Computed values

| Crystal | Symmetry | Case | Functional | δ_IS (Ir, rel. to Ir metal) [mm/s] |
|---|---|---|---|---|
| EuIrSi3 | I4mm | Ir-193 Moessbauer spectrometry | DFT-r2SCAN | 0.84 |